Calculations on a surface Hf atom (bonded to 6 O, and to F of the adsorbate; 3.3 Å below the adsorbate-free surface's top heavy atom) beside intact adsorbed SiMe3F on amorphous HfO2 with 6.7 OH per nm² (coverage 0.84 per nm²) with HSE06 ΔSCF on r2SCAN+rVV10 geometries (remark: its lab check passed, but had no case like this; one small patch, and a learned potential made the glass; less sure for a transition metal in a compound) yield a binding energy offset of the hafnium 4f7/2 photoemission peak from the substrate's own peak of 0.34 eV.